Simulation summary

BEEF-vdW run on tetragonal cadmium indium oxide (CdIn2O4) (space group I41/amd) finished: theoretical widest DOS gap near the Fermi level EF = 1.192 eV, theoretical E_LUMO − E_HOMO = 1.192 eV